Within DFT-r2SCAN, GaAlB2O6 (space group R-3) is found to have a calculated minimum direct band gap of 5.86 eV. Within DFT-HSE06, RbCs2H3 (space group P-3m1) is found to have a calculated minimum direct band gap of 3.83 eV. Within DFT-HSE06, ordered Sc0.5In0.5N (space group P-6m2) is found to have a calculated minimum direct band gap of 1.67 eV. V4KO10F (space group Cm) was studied in DFT-HSE06, where its calculated minimum direct band gap equals 2.88 eV.